Calculated properties

[r²SCAN] V2WC3 [P6_3/mmc]: net spin moment = 0.00 μB per atom
[r2SCAN+rVV10] NaCl(100) [Fm-3m] covered by ZrTe3(001) [P2_1/m]: shortest distance across the interface = 3.44 Å, dipole potential step across the interface = -0.0580 eV
[r2SCAN+rVV10] Sr2FeO3Br bilayer: energy per unit area required to separate the layers = 0.320 J m-2, shear stiffness = 29.5 GPa/nm, interlayer gap between outermost atomic planes = 2.57 Å
[r2SCAN+rVV10 with HSE06 band edges] Pt2Si(101) [I4/mmm]/CaO(100) [Fm-3m] interface (remark: this method failed a lab check: a barrier's change between two metals on one substrate): n-type Schottky barrier = 2.93 eV, p-type Schottky barrier = 2.38 eV